Relaxed structures from a DFT study of the reaction Ir(acac)(CO)2* → Ir(CO)2* + acac* on Ir(111) precovered with 3.7 NH per nm²

They can include metastable forms and reference structures, such as a clean host or a free molecule. Learned potentials proposed many of the starting structures, and made any amorphous part.

A slab (H6Ir150N6), relaxed in rev-vdW-DF2 with the first 100 atoms held:
162
Lattice="13.643 0 0 -6.8215 11.8152 0 0 0 30" pbc="T T F"
Ir 1.364 0.788 6
Ir 4.093 0.788 6
Ir 6.821 0.788 6
Ir 9.55 0.788 6
Ir 12.279 0.788 6
Ir 0 3.151 6
Ir 2.729 3.151 6
Ir 5.457 3.151 6
Ir 8.186 3.151 6
Ir 10.914 3.151 6
Ir -1.364 5.514 6
Ir 1.364 5.514 6
Ir 4.093 5.514 6
Ir 6.822 5.514 6
Ir 9.55 5.514 6
Ir -2.729 7.877 6
Ir 0 7.877 6
Ir 2.729 7.877 6
Ir 5.457 7.877 6
Ir 8.186 7.877 6
Ir -4.093 10.24 6
Ir -1.364 10.24 6
Ir 1.364 10.24 6
Ir 4.093 10.24 6
Ir 6.822 10.24 6
Ir 0 0 8.228
Ir 2.729 0 8.228
Ir 5.457 0 8.228
Ir 8.186 0 8.228
Ir 10.914 0 8.228
Ir -1.364 2.363 8.228
Ir 1.364 2.363 8.228
Ir 4.093 2.363 8.228
Ir 6.822 2.363 8.228
Ir 9.55 2.363 8.228
Ir -2.729 4.726 8.228
Ir 0 4.726 8.228
Ir 2.729 4.726 8.228
Ir 5.457 4.726 8.228
Ir 8.186 4.726 8.228
Ir -4.093 7.089 8.228
Ir -1.364 7.089 8.228
Ir 1.364 7.089 8.228
Ir 4.093 7.089 8.228
Ir 6.821 7.089 8.228
Ir -5.457 9.452 8.228
Ir -2.729 9.452 8.228
Ir 0 9.452 8.228
Ir 2.729 9.452 8.228
Ir 5.457 9.452 8.228
Ir 0 1.575 10.456
Ir 2.729 1.575 10.456
Ir 5.457 1.575 10.456
Ir 8.186 1.575 10.456
Ir 10.914 1.575 10.456
Ir -1.364 3.938 10.456
Ir 1.364 3.938 10.456
Ir 4.093 3.938 10.456
Ir 6.822 3.938 10.456
Ir 9.55 3.938 10.456
Ir -2.729 6.301 10.456
Ir 0 6.301 10.456
Ir 2.729 6.301 10.456
Ir 5.457 6.301 10.456
Ir 8.186 6.301 10.456
Ir -4.093 8.665 10.456
Ir -1.364 8.665 10.456
Ir 1.364 8.665 10.456
Ir 4.093 8.665 10.456
Ir 6.821 8.665 10.456
Ir -5.457 11.027 10.456
Ir -2.729 11.027 10.456
Ir 0 11.027 10.456
Ir 2.729 11.027 10.456
Ir 5.457 11.027 10.456
Ir 1.364 0.788 12.684
Ir 4.093 0.788 12.684
Ir 6.821 0.788 12.684
Ir 9.55 0.788 12.684
Ir 12.279 0.788 12.684
Ir 0 3.151 12.684
Ir 2.729 3.151 12.684
Ir 5.457 3.151 12.684
Ir 8.186 3.151 12.684
Ir 10.914 3.151 12.684
Ir -1.364 5.514 12.684
Ir 1.364 5.514 12.684
Ir 4.093 5.514 12.684
Ir 6.822 5.514 12.684
Ir 9.55 5.514 12.684
Ir -2.729 7.877 12.684
Ir 0 7.877 12.684
Ir 2.729 7.877 12.684
Ir 5.457 7.877 12.684
Ir 8.186 7.877 12.684
Ir -4.093 10.24 12.684
Ir -1.364 10.24 12.684
Ir 1.364 10.24 12.684
Ir 4.093 10.24 12.684
Ir 6.822 10.24 12.684
Ir 8.184 0.009 14.877
Ir -1.359 2.357 14.894
Ir 1.376 2.351 14.915
Ir 4.09 2.354 14.902
Ir 6.828 2.364 14.946
Ir 9.541 2.364 14.913
Ir -0.001 4.722 14.891
Ir 2.736 4.722 14.896
Ir 5.467 4.719 14.916
Ir 8.187 4.729 14.892
Ir 10.904 4.719 14.905
Ir -1.374 7.091 14.896
Ir 1.366 7.086 14.881
Ir 4.109 7.092 14.912
Ir 6.823 7.099 14.907
Ir 9.541 7.09 14.907
Ir -5.463 9.462 14.915
Ir -2.731 9.459 14.908
Ir 0.002 9.456 14.902
Ir 2.736 9.454 14.918
Ir 5.459 9.453 14.859
Ir -4.095 11.809 14.888
Ir -1.356 11.81 14.904
Ir 4.085 11.808 14.914
Ir 6.819 11.81 14.904
Ir 5.406 1.583 17.113
Ir 10.999 1.568 17.068
Ir -1.367 3.953 17.064
Ir 1.356 3.989 17.079
Ir 4.045 3.959 17.081
Ir -2.736 6.291 17.072
Ir -0.012 6.3 17.082
Ir 2.722 6.3 17.075
Ir 5.419 6.29 17.143
Ir 1.35 8.599 17.068
Ir -4.101 8.678 17.068
Ir -1.369 8.653 17.08
Ir -0.001 10.97 17.144
Ir 2.725 11.03 17.125
Ir 8.174 1.546 17.216
Ir -0.03 1.614 17.157
Ir 9.622 3.951 17.18
Ir 8.221 6.362 17.173
Ir 4.052 8.627 17.153
Ir 6.852 8.691 17.155
Ir -5.453 11.006 17.167
Ir -2.696 10.963 17.182
Ir 5.41 11.042 17.152
Ir 2.719 1.642 17.301
Ir 6.78 3.918 17.285
N 4.151 0.735 18.436
N 1.269 0.767 18.418
N 8.274 3.153 18.432
N 6.811 5.611 18.414
N 5.442 9.44 18.38
N 1.356 11.715 18.425
H 1.244 0.771 19.443
H 6.807 5.64 19.438
H 5.436 9.441 19.404
H 1.365 11.671 19.45
H 4.185 0.728 19.46
H 8.288 3.15 19.458
